First-principles data

formula, system, method, remark, result
gaseous MoOCl(NEt2), name: chloro(diethylamido)oxomolybdenum, G0W0@ωB97X-D3(BJ)//ωB97X-D3(BJ), not checked against measurements; a ground state's spin is unsure, "binding energy of the occupied level numbered 7 from the HOMO, degenerate sets counted once 11.4 eV; binding energy of the occupied level numbered 8 from the HOMO, degenerate sets counted once 11.5 eV; binding energy of the occupied level numbered 9 from the HOMO, degenerate sets counted once 11.9 eV; binding energy of the occupied level numbered 10 from the HOMO, degenerate sets counted once 12.6 eV; binding energy of the occupied level numbered 11 from the HOMO, degenerate sets counted once 12.7 eV; binding energy of the occupied level numbered 12 from the HOMO, degenerate sets counted once 12.8 eV"
Si–O bond cleavage in Si(OH)3-OH via acid hydrolysis with H3O⁺ in water, "with 6 extra explicit water molecules and 1 M etchant, via an associative route", r2SCAN-D4/SMD//B3LYP-D4, "this method missed its lab check; probably too high, as the hydronium must stay beside the bond", "free energy of the pre-reaction complex with respect to the isolated reactants at 25 °C 8.0 kJ mol⁻¹; free energy of intermediate 1 (adduct) at 25 °C with respect to the separated reactants 56.3 kJ mol⁻¹; Gibbs free energy of the second intermediate (adduct) relative to the separated reactants at 25 °C 54.5 kJ mol⁻¹; Gibbs energy ΔG of the Si–O bond-breaking transition state TS3 at 25 °C referenced to infinitely separated reactants 58.3 kJ mol⁻¹; G_rel of the product complex (25 °C, reference: infinitely separated reactants) 10.8 kJ mol⁻¹"
"F-covered Si(111) at 15.6 F atoms/nm², starting from the clean (2×2) reconstruction with adatoms and rest atoms", "reaction HF(g) → F(surface) + 1/2 H2(g), 1.53 nm² surface cell", rev-vdW-DF2//r2SCAN+rVV10, "r2SCAN+rVV10 missed its lab check on metals; a rebuilt layer, which a real surface needn't reach", mean energy of reaction for building up this coverage from zero -1.50 eV
Ta3N5 with an amorphous structure, "reaction Ta-N + NH3 → Ta-NH2 + H-N of one molecule with one Ta-N bond, one representative scissile bond (2.04 Å), attacked Ta centre bound to 6 N, leaving-group N bound to 4 Ta at 99°, 112° and 127° to the scissile bond", PBE0-D3(BJ) on r2SCAN+rVV10 geometries, a learned potential made the glass, theoretical zone-center band gap of the bare supercell before adding the molecule 2.97 eV; theoretical Γ-point band gap of the supercell in the pre-reaction complex 2.92 eV
the first transition state in the aqueous cleavage of the Ge-Ge bond of Ge(GeH3)(OH)2-GeH3 (a cluster model of germanium) by HF2⁻, "6 further explicit waters, etchant at 1 mol/L, associative path; at this point: Ge-F forms and 2 H transfers", B3LYP-D4/C-PCM, -, germanium–germanium separation along the bond to the leaving group 2.435 Å; magnitude of the imaginary frequency ν‡ 669 1/cm; Ge···F distance for the bond being formed 2.620 Å; angle between the incoming and leaving groups at the reaction center 76 deg
Si44O66 model of amorphous SiOₓ with x = 1.5, "reaction Si-Si + HCl → Si-Cl + H-Si of one molecule with one Si-Si bond, reaction at one typical bond 2.31 Å long, with 1 O and 3 Si around the attacked silicon and 3 O and 1 Si around the outgoing one, whose remaining bonds lie 105°, 111° and 116° from the reacting bond", transition-state theory on r2SCAN+rVV10, not checked against measurements; the glass is a bond-switching model; other bonds change too; no tunnelling or back reaction, "log10 prefactor (s⁻¹, incl. ZPE term, 25 °C) 13.6; log10(k/s⁻¹) at 400 °C, with the molecule already next to the bond -0.4; lg r at 400 °C (reaction frequency r per bond in s⁻¹, gas uptake equilibrated at 1 bar) -5.5; log10 prefactor (s⁻¹, incl. ZPE term, 400 °C) 13.1; log10(k/s⁻¹) at 900 °C, with the molecule already next to the bond 5.2; lg r at 900 °C (reaction frequency r per bond in s⁻¹, gas uptake equilibrated at 1 bar) -0.7"
reconstructed bare monoclinic HfO2(001) with O then replaced by 2 F at 0.9 per nm², "recoil ejection of Hf from the surface, kick along the outward normal to the Hf atom, which has 5 Hf-O and 1 Hf-F bonds to the surface and lies 1.20 Å below the highest atom, 1.06 nm² cell at 0 K, one trajectory after a recoil of 18.36 eV, the departing fragment being the kicked atoms with any ligands that hung on them, less any that have broken away", r2SCAN molecular dynamics, -, μ of the departing fragment within its integration spheres at 13.32 fs 0.00 Bohr magnetons; μ of the departing fragment within its integration spheres at 24.37 fs 0.00 Bohr magnetons; μ of the departing fragment within its integration spheres at 38.99 fs 0.00 Bohr magnetons; μ of the departing fragment within its integration spheres at 52.48 fs 0.00 Bohr magnetons; μ of the departing fragment within its integration spheres at 70.02 fs 0.00 Bohr magnetons; μ of the departing fragment within its integration spheres at 89.62 fs 0.00 Bohr magnetons
Ge(001)-2x1:H, "reaction GeCl2(g) + H* → GeHCl2* (insertion in a surface bond) at a surface Ge atom, 2.56 nm² surface cell", transition-state theory on ωB97M-V//r2SCAN+rVV10, not checked against measurements, "base-10 logarithm of the per-site rate (s⁻¹, per free site) of barrier crossing from the gas at 1 Torr and 300 °C -5.7; base-10 logarithm of the per-site rate (s⁻¹, per free site) of barrier crossing from the gas at 1 Torr and 400 °C -4.6; base-10 logarithm of the per-site rate (s⁻¹, per free site) of barrier crossing from the gas at 1 Torr and 500 °C -3.8; log10 k (s⁻¹) for barrier crossing from the adsorbed state, 300 °C 0.4; log10 k (s⁻¹) for barrier crossing from the adsorbed state, 400 °C 2.3; log10 k (s⁻¹) for barrier crossing from the adsorbed state, 500 °C 3.6"